{"compound": "β-gallium oxide", "space_group": "C2/m, No. 12", "system": "Li_Ga-Be_Ga, charge 0, spin 1/2, on the Ga site with 4 O at a mean 1.84 Å and the Ga site with 4 O at a mean 1.84 Å, about C1 symmetry, nucleus: Ga with 4 O at 1.82 to 1.87 Å, 1.87 Å from the atom with the most spin", "method": "r²SCAN on HSE06 geometries", "quadrupole coupling eQVzz/h of ⁶⁹Ga [MHz]": -19.5, "net spin on the atom (in its Voronoi cell) [electrons]": -0.004}
{"compound": "wurtzite GaN", "space_group": "P63mc", "system": "Cd on Ga's site next to Fe on Ga's site, charge -1, spin 5/2, about Cs symmetry, nucleus: Ga with 4 N at 1.94 to 1.95 Å, 3.19 Å from the atom with the most spin, mean of 2 alike", "method": "DD-PBE0 on HSE06 geometries", "quadrupole coupling eQVzz/h of ⁶⁹Ga [MHz]": -2.22, "net spin on the atom (in its Voronoi cell) [electrons]": 0.009}